Calculated properties

| Formula | Symmetry | Method | Result |
|---|---|---|---|
| BrO2Ta | Cmcm, No. 63 | r2SCAN+rVV10 | average volume per atom 17.1 Å3/atom |
| MoO5Sr2 | P4mm, No. 99 | at 0 K, r2SCAN | largest linear electro-optic coefficient at constant strain 5.52 pm/V; highest clamped EO figure of merit n³r 40.6 pm/V; maximum clamped EO figure of merit n³r/εr (εr in the field direction) 3.25 pm/V |